Calculated properties

* Cu2Al3 (P-3m1), substitutional Sn on the Al site (Sn_{Al}) (11-fold site), 16.7% Sn: DFT (PBE) N(E) within ~0.4 eV of E_F 0.332 states/eV per atom
* Cr3Ge2 (P-6m2), substitutional Ga on the Ge site (Ga_{Ge}) (3-fold site), 1 in 12: DFT-LDA N(E) within ~0.4 eV of E_F 0.769 states/eV per atom
* InGa2Bi3 (P3m1), neutral Bi vacancy (V_{Bi}) (next to 3 Ga and 1 In), 24-atom cell: DFT (PBEsol) N(E) within ~0.4 eV of E_F 0.353 states/eV per atom
* HfZrSe3Te (P3m1), Sb substituting for Te, 1 in 4: r2SCAN+D3(BJ) N(E) within ~0.4 eV of E_F 0.187 states/eV per atom